{"formula": "MoTe2 (molybdenum ditelluride)", "case": "W substituting for Mo in a sheet, site fraction 1/12", "xc": "DFT-LDA", "conduction band minimum below the vacuum level [eV]": 3.93}
{"formula": "HfSnO4(001)", "sg": "P21/m", "case": "film 13.6 angstroms in thickness", "xc": "HSE06@PBE", "conduction band minimum below the vacuum level [eV]": 4.03}
{"formula": "ordered In0.25Al0.75As(010)", "sg": "Cm", "case": "film 6.1 angstroms in thickness", "xc": "HSE06@PBE", "conduction band minimum below the vacuum level [eV]": 4.71}
{"formula": "PbSnTe2(110)", "sg": "P4/mmm", "case": "film 12.7 angstroms in thickness", "xc": "DFT-LDA", "conduction band minimum below the vacuum level [eV]": 3.87}
{"formula": "hexagonal rubidium antimonide(0001)", "sg": "P63/mmc", "case": "film 5.6 angstroms in thickness", "xc": "PW91", "conduction band minimum below the vacuum level [eV]": 0.54, "experiment": "Rb3Sb (cubic): electron affinity 1.2 eV (p-type photocathode)"}
{"formula": "BaGeF6 (barium hexafluorogermanate)", "sg": "R-3m", "case": "(11-20) slab, film 3.7 angstroms in thickness", "xc": "PBE+D3", "conduction band minimum below the vacuum level [eV]": 3.01}
{"formula": "ordered CuIn0.5Al0.5O2(10-10)", "sg": "P-3m1", "case": "film 13.5 angstroms in thickness", "xc": "HSE06+D4", "conduction band minimum below the vacuum level [eV]": 4.08}
{"formula": "ZrGeO4 (zirconium germanate)", "case": "(001) thin film, roughly 10 Å in thickness, outermost O sites occupied by Se", "xc": "AM05", "conduction band minimum below the vacuum level [eV]": 4.42}
{"formula": "InGa3As4", "sg": "Cm", "case": "(010) surface, 4.1 Å film", "xc": "GGA-PBE", "conduction band minimum below the vacuum level [eV]": 3.52}
{"formula": "low cristobalite (silica)", "case": "(100) slab, film 5.1 angstroms in thickness", "xc": "DFT-LDA", "conduction band minimum below the vacuum level [eV]": 3.42, "experiment": "SiO2 (phase not stated): electron affinity 0.9 eV"}
{"formula": "sanmartinite (zinc tungstate)", "case": "(001) slab, film 10.0 angstroms in thickness", "xc": "GGA-PBE", "conduction band minimum below the vacuum level [eV]": 4.45}
{"formula": "c-boron nitride(110)", "case": "film 9.0 angstroms in thickness", "xc": "revTPSS", "conduction band minimum below the vacuum level [eV]": 4.30, "experiment": "BN (cubic, F-43m): electron affinity -0.3 eV"}